PBE predicts that Rb3AlO3 (C2/m) has a calculated density of 3.86 g/cm³, a formation energy ΔEcp relative to the most competing phases of -67 meV per atom and an atomization energy per atom of 4.04 eV atom⁻¹.